First-principles data

1. bismuth impurity at the asymmetric Σ9 CSL boundary on (111)/(-1-15), tilted about [1-10], in fcc Cu, one solute atom per 1.00 nm²: r²SCAN (remark: this method missed its lab check) impurity segregation energy from substitutional solution in bulk copper, energetically most favourable site (negative if bound) -1.01 eV